DFT results

one added water molecule (whole or as two hydroxyls) in amorphous In-Ga-Zn oxide (In:Ga:Zn = 1:1:4) by HSE06 (remark: a learned potential made the glass; not checked against measurements, and a related check on crystals missed) => standard deviation over sites beside voids of the energy as two hydroxyls less that as the whole molecule 0.62 eV
the gas-phase addition Ta((CH3)3CN)(N(CH3)2)3 + H2 → TaH((CH3)3CNH)(N(CH3)2)3 by PBE0-D3(BJ)//ωB97X-D3(BJ) (remark: not checked against measurements) => activation enthalpy ΔH‡ at 298 K for the singlet pathway from isolated reactants 101.7 kJ/mol
tetragonal (P42/nmc) phase of Hf₀.₅Zr₀.₅O₂ doped with Sm on 18.8% of cation sites, with 4.69% of the O sites vacant for charge compensation, unstressed, disorder represented by a single Hf₁₃Zr₁₃Sm₆O₆₁ quasirandom cell by r2SCAN+rVV10 (remark: the tetragonal cell is distorted, and is tetragonal only on average; nearer to cubic than to tetragonal) => ρ 8.139 g/cc, effective polar phonon frequency ω_eff 256 cm^-1
asymmetric 22.6° grain boundary (13 -11 3)/(7 13 -9) (Σ13) in fluorite NiSi2 by r2SCAN => site-to-nucleus distance of the largest interstitial site 2.42 Å
gaseous RhCp(CO)⁺, doublet, cation of: carbonyl(cyclopentadienyl)rhodium by ωB97X-D3(BJ) => shortest center-to-ligand Rh-C distance 1.966 Å, longest centre–ligand distance r_max(Rh–C) 2.247 Å, angle between the Rh–C bond and the Rh–Cp centroid vector 130 degrees
a-LaAlO₃, reaction La-O + H2O → La-OH + H-O of one molecule with one La-O bond, for a single typical 2.48 Å bond, target La 8-fold coordinated by O, leaving O 4-fold by La at 94°, 98° and 147° to the bond by r2SCAN+rVV10 (remark: a learned potential made the glass; other bonds change too) => zero-point contribution to the precursor-state energy (referenced to the gas-phase molecule and pristine glass) 0.12 eV
pair of neutral Y and Ba atoms in vacuum, lowest-energy spin-unrestricted solution found by scalar-relativistic r2SCAN => number of excess majority-spin electrons at a distance of 1.4 Å 5, number of excess majority-spin electrons at a distance of 1.5 Å 5, number of excess majority-spin electrons at a distance of 1.6 Å 3, number of excess majority-spin electrons at a distance of 1.8 Å 3, number of excess majority-spin electrons at a distance of 2 Å 3, number of excess majority-spin electrons at a distance of 2.2 Å 3
EtOH adsorbed on a free monolayer of MoS2, with one top S in 16 missing, not dissociated, surface concentration 0.72E14 cm-2 by HSE06-D3//r2SCAN+rVV10 (remark: not checked against measurements) => adsorption energy (negative if bound) -0.41 eV
N₂ on Ru(0001) in the presence of preadsorbed EtCp (1.9 ligands/nm²), surface cell area 1.59 nm² by rev-vdW-DF2 (remark: this method missed its lab check on clean surfaces) => adsorption energy E_ads (negative = bound) -0.84 eV
m-HfO₂ (-101) slab in vacuum (P21/c, 8 cation layers), with 1 adsorbed HCl per face in a 35 Å² surface unit cell by r2SCAN on r2SCAN+rVV10 geometries (remark: not checked against measurements) => surface energy σ (mean of both faces, relative to the crystal and free HCl at 0 K) 0.5 J/m², E_rel w.r.t. monoclinic P21/c bulk and HCl(g) at 0 K 141.1 meV per cation, ΔE per adsorbed HCl with respect to the clean film (negative when adsorption is favored) -2.369 eV
antipolar orthorhombic (Pbca) ZrO2 with La on 6.25% of the cation sites and compensating vacancies on 1.56% of the O sites, with the dopants filling adjacent cation planes in turn, normal to the polar phase's b axis, supercell of Zr₃₀La₂O₆₃, σij = 0 for all components by PBEsol (remark: not checked against measurements) => short lattice constant of the pseudocubic cell 5.053 Å, intermediate edge length of the pseudocubic cell 5.113 Å, longest pseudocubic axis 5.273 Å
the reaction cyclo[CH(SiCl2)CHCHCHCH]* → cyclo[CH(SiCl)CHCHCHCH]* + Cl* on Ru/Si-terminated CsCl-type RuSi(110) by harmonic transition-state theory on optB88-vdW//rev-vdW-DF2 (remark: the same calculation in rev-vdW-DF2 missed its lab check on barriers) => log10(k1/s⁻¹), forward step, T = 200 °C 5.6, log10(k1/s⁻¹), forward step, T = 300 °C 6.9, log10(k1/s⁻¹), forward step, T = 400 °C 7.7, 300 °C reverse rate constant per site at unit coverages, log10(k/s⁻¹) 9.5
amorphous In-Ga-Zn oxide (In:Ga:Zn = 1:4:1), H atom (neighbours Ga at 1.57 Å (which has 4 O); nearest O at 2.47 and 2.63 Å) at an O vacancy holding one H (charge 0; as H on metal; the missing O was bonded to 2 Ga; nearest metals Ga at 1.8 Å, Ga at 2.5 Å, Zn at 2.7 Å, Ga at 2.8 Å and Zn at 3.0 Å) by HSE06 on r2SCAN geometries (remark: a learned potential made the glass; this form is never the stable one in HSE06) => local s spin magnetization inside the PAW sphere 0.002 electrons
gas-phase dissociative electron attachment e⁻ + Te(NH2)(NEtMe) → Te(NEtMe)⁻ + NH2 by CCSD(T)//ωB97X-D3(BJ) (remark: not checked against measurements) => thermochemical threshold Eth(0 K) 0.53 eV
Si-substituted GaAs (F-43m, 3.7% Si occupancy on the Ga site, 8.1×10²⁰ cm⁻³), non-SOC calculation, ordered array of neutral impurities, host at its undoped r2SCAN lattice constants by HSE06 on r2SCAN geometries (remark: this method missed its lab check; the sampled k-points may miss some valleys) => Fermi level with the valence band maximum set to zero 1.966 eV, absorption-edge blueshift 0.695 eV, optical m* for n-type carriers 0.204 m0, ωp (unscreened) 2.35 eV
amorphous In-Ga-Zn oxide (In:Ga:Zn = 4:2:3), Zn atom (bonded to 4 O; to 5 O without the defect; 2.27 Å from the defect) at an O vacancy (charge 0; the missing O was bonded to 3 In and 1 Zn; nearest metals In at 1.9 Å, In at 2.2 Å, Zn at 2.3 Å, In at 2.3 Å and Zn at 3.2 Å) by r2SCAN (remark: not checked against measurements; a learned potential made the glass; it may ionize in a larger cell; with the core hole its sign may differ) => initial-state zinc 1s core-electron binding energy minus its mean value in the film without defects -0.05 eV, initial-state Zn 1s core-level shift (CLS) from the same atom's binding energy in the pristine structure 0.48 eV